Computed values

With DFT-r2SCAN, we obtain for Ba4Cu3SbO12 in R-3m a maximum local moment m_max of 0.96 μ_B, a saturation magnetization of 0.00 T and a ferromagnetic stabilization energy relative to the lowest competing magnetic order of -72.3 meV per magnetic atom. Calculations on LaAc3Fe4O12 in C2/m with r²SCAN+U yield a maximum local moment m_max of 3.91 μ_B, a saturation magnetization of 0.00 T and a ferromagnetic stabilization energy relative to the lowest competing magnetic order of -265 meV per magnetic atom. With r²SCAN+rVV10, we obtain for Ca2FeRuB2 in P-4m2 a maximum local moment m_max of 1.98 μ_B, a saturation magnetization of 0.21 T, an absolute value of the spin polarization at EF of 51 % and a ferromagnetic stabilization energy relative to the lowest competing magnetic order of 10 meV per magnetic atom. With r²SCAN+U, we obtain for K₂CoPdF₆ in #123 a maximum local moment m_max of 2.58 μ_B and a ferromagnetic stabilization energy relative to the lowest competing magnetic order of -187 meV per magnetic atom. Calculations on Ag₂AlCrO₄ in #166 with DFT-r2SCAN yield a maximum local moment m_max of 2.37 μ_B, a saturation magnetization of 0.00 T and a ferromagnetic stabilization energy relative to the lowest competing magnetic order of -33 meV per magnetic atom. With DFT-PBE, we obtain for GdTiC2 in R-3m a maximum local moment m_max of 6.84 μ_B, a saturation magnetization of 0.00 T, an absolute value of the spin polarization at EF of 0.0 % and a ferromagnetic stabilization energy relative to the lowest competing magnetic order of -2 meV per magnetic atom. With DFT-r2SCAN, we obtain for TbMnC₂ in #38 (remark: 4f moments left out) a maximum local moment m_max of 2.52 μ_B, a saturation magnetization of 0.56 T, an absolute value of the spin polarization at EF of 20 % and a ferromagnetic stabilization energy relative to the lowest competing magnetic order of 24 meV per magnetic atom. With r²SCAN+U, we obtain for Na₄Fe₇O₁₂ in #5 a maximum local moment m_max of 3.98 μ_B, a saturation magnetization of 1.22 T and a ferromagnetic stabilization energy relative to the lowest competing magnetic order of -22 meV per magnetic atom. Calculations on Eu2SiS4 in P21/m with r²SCAN+rVV10 yield a maximum local moment m_max of 6.87 μ_B, a saturation magnetization of 1.01 T and a ferromagnetic stabilization energy relative to the lowest competing magnetic order of 2 meV per magnetic atom. With r²SCAN+U, we obtain for pyroxene-type iron metagermanate a maximum local moment m_max of 3.49 μ_B, a saturation magnetization of 0.00 T and a ferromagnetic stabilization energy relative to the lowest competing magnetic order of -3 meV per magnetic atom. With r²SCAN+U, we obtain for SrLaFeTiO₆ in #216 a maximum local moment m_max of 3.97 μ_B, a saturation magnetization of 0.00 T and a ferromagnetic stabilization energy relative to the lowest competing magnetic order of -22 meV per magnetic atom. With DFT-r2SCAN, we obtain for La₂AlCrO₆ in #225 a maximum local moment m_max of 2.31 μ_B, a saturation magnetization of 0.00 T and a ferromagnetic stabilization energy relative to the lowest competing magnetic order of -14 meV per magnetic atom. Calculations on CaFeO₂Cl in #12 with DFT-r2SCAN yield a maximum local moment m_max of 3.67 μ_B, a saturation magnetization of 0.00 T and a ferromagnetic stabilization energy relative to the lowest competing magnetic order of -177 meV per magnetic atom. With r²SCAN+rVV10, we obtain for NaNi₂S₂ in #139 a maximum local moment m_max of 1.01 μ_B, a saturation magnetization of 0.00 T, an absolute value of the spin polarization at EF of 0.0 % and a ferromagnetic stabilization energy relative to the lowest competing magnetic order of -6 meV per magnetic atom. With DFT-r2SCAN, we obtain for LiNiCl₃ in #161 a maximum local moment m_max of 1.57 μ_B, a saturation magnetization of 0.00 T and a ferromagnetic stabilization energy relative to the lowest competing magnetic order of -69 meV per magnetic atom. With DFT-r2SCAN, we obtain for Ti4VOs2Cu in P4/mmm a maximum local moment m_max of 1.72 μ_B, a saturation magnetization of 0.18 T, an absolute value of the spin polarization at EF of 29 % and a ferromagnetic stabilization energy relative to the lowest competing magnetic order of 13 meV per magnetic atom.